First-principles data

1. decomposition of surface-bound HCOOH to surface-bound CHOH and O on Mo(321) with 1.2 coadsorbed C6H6 per nm², surface cell area 1.67 nm²: RPBE//rev-vdW-DF2 (remark: the clean surface's cell may differ in width) energy of the transition state less that on the clean surface, both relative to the gas 0.10 eV
2. the reaction Ni(iPr-dad)2* → Ni(iPr-dad)* + iPr-dad* on Ni/Si-terminated NiSi(111) precovered with 7.8 Ni per nm², 1.54 nm² cell, iPr-dad: 1,4-diisopropyl-1,4-diazabutadiene: r2SCAN+rVV10//rev-vdW-DF2 (remark: the same calculation in rev-vdW-DF2 missed its lab check on clean surfaces' barriers; the clean surface's value is doubtful; DFT didn't follow the whole path; it binds differently on the clean surface) energy of the transition state less that on the clean surface, both relative to the gas -0.44 eV
3. reaction Ti(N(CH3)2)2Cl2* → Ti(N(CH3)2)Cl2* + N(CH3)2* on Si-terminated C54-TiSi2(111) precovered with 8.8 Cl per nm², surface cell area 1.36 nm²: r2SCAN+rVV10//rev-vdW-DF2 (remark: the same calculation in rev-vdW-DF2 missed its lab check on clean surfaces' barriers; the surface itself rearranges; counts from the reactant's rearranged layer; the top may be too high, as its layer is in a higher form than the reactant's; the search may have missed a lower arrangement of the layer; may include a further rebuilding of the surface; DFT didn't follow the whole path; it binds differently on the clean surface) energy of the transition state less that on the clean surface, both relative to the gas 5.03 eV
4. reaction Ni(CH2CHCH2)(Cp)* → Ni(CH2CCH2)(Cp)* + H* on Si-terminated NiSi2(111) precovered with 2.6 N(CH3)2 per nm², surface cell area 1.15 nm²: optB88-vdW//rev-vdW-DF2 (remark: the same calculation in rev-vdW-DF2 missed its lab check on clean surfaces' barriers; the clean surface's value is doubtful; it binds differently on the clean surface) energy of the transition state less that on the clean surface, both relative to the gas 1.05 eV
5. H elimination from the amidinate complex Ir(Me-amd)(CO)2* to Ir(CH3NC(CH3)NCH2)(CO)2* + H* on the B-covered (23.0 per nm²) (111) face of iridium, 1.61 nm² cell, Me-amd: N,N'-dimethylacetamidinate: r2SCAN+rVV10//rev-vdW-DF2 (remark: the same calculation in rev-vdW-DF2 missed its lab check on clean surfaces' barriers; the surface itself rearranges; the layer rearranges into a lower form than its reference; the search may have missed a lower arrangement of the layer; it binds differently on the clean surface) energy of the transition state less that on the clean surface, both relative to the gas 1.57 eV
6. reaction of adsorbed H2O with adsorbed F to give adsorbed HF and adsorbed OH on Ru(0001) pre-covered with 11.8 F atoms per nm², surface cell area 1.02 nm²: optB88-vdW//rev-vdW-DF2 (remark: the same calculation in rev-vdW-DF2 missed its lab check on clean surfaces' barriers; it binds differently on the clean surface) energy of the transition state less that on the clean surface, both relative to the gas 0.81 eV
7. reaction Rh(Me-amd)(CO)2* → Rh(Me-amd)(CO)* + CO* on Rh(111) precovered with 5.1 C2H5 per nm², 1.57 nm² cell, Me-amd: N,N'-dimethylacetamidinate: rev-vdW-DF2 (remark: this method missed its lab check on clean surfaces' barriers) energy of the transition state less that on the clean surface, both relative to the gas 1.87 eV
8. PtF4(ads) → PtF3(ads) + F(ads) on Si-terminated PtSi(011), axes b < a < c, at an Pt precoverage of 12.7 nm⁻², surface cell area 1.58 nm²: r2SCAN+rVV10//rev-vdW-DF2 (remark: the same calculation in rev-vdW-DF2 missed its lab check on clean surfaces' barriers; the layer has a lower arrangement that the search missed; the surface itself rearranges; counts from the reactant's rearranged layer; the top may be too high, as its layer is in a higher form than the reactant's; the layer is metastable) energy of the transition state less that on the clean surface, both relative to the gas 1.75 eV
9. reaction SiH3CH3* → SiH2CH3* + H* on Si-terminated IrSi(011) (axes b < a < c) precovered with 2.5 CH2CHCH2 per nm², surface cell area 1.57 nm²: r2SCAN+rVV10//rev-vdW-DF2 (remark: the same calculation in rev-vdW-DF2 missed its lab check on clean surfaces' barriers; the clean surface's value is doubtful) energy of the transition state less that on the clean surface, both relative to the gas 0.32 eV
10. AlCl3* dissociation to AlCl2* and Cl* on the Al/Rh-terminated RhAl(110) surface at a preadsorbed CH2CHCH2 coverage of 3.0 nm⁻², surface cell area 1.01 nm²: RPBE//rev-vdW-DF2 (remark: the clean surface's value is doubtful) energy of the transition state less that on the clean surface, both relative to the gas 0.97 eV
11. MoOCl4* + H* → MoOCl3* + HCl* on Mo3Si(110) (Si termination, precovered with 14.8 H per nm²), surface cell area 1.35 nm²: RPBE//rev-vdW-DF2 (remark: the barrier may be too high, as the path starts above the reactants' lowest state; the layer rearranges into a higher form than its reference, and a lower one may exist; the clean surface's value is doubtful; the barrier may be too low, as DFT didn't follow the whole path) energy of the transition state less that on the clean surface, both relative to the gas 1.22 eV
12. reaction Co(iPr-amd)2* → Co(CH3CH(CH3)NC(CH2)NCH(CH3)CH3)(iPr-amd)* + H* on Si-terminated CoSi2(111) precovered with 4.0 I per nm², 1.49 nm² cell, iPr-amd: N,N'-diisopropylacetamidinate: rev-vdW-DF2 (remark: this method missed its lab check on clean surfaces' barriers; it binds differently on the clean surface) energy of the transition state less that on the clean surface, both relative to the gas 1.92 eV